Simulation summary

Compound & Method & Length of the reacting Si–F bond in the first reactant [Å] & MBO of the reacting Si–F bond in reactant 1 & Hirshfeld partial charge on the Si atom of the first reactant [e] & R_H–Si (reacting bond in reactant 2) [Å] & MBO of the reacting H–Si bond in reactant 2 \\
\hline
reaction SiF$_{4}$(g) + SiHCl$_{3}$(g) → SiCl$_{3}$SiF$_{3}$(g) + HF(g) & ωB97X-D3(BJ) & 1.57 & 1.20 & 0.69 & 1.47 & 0.94 \\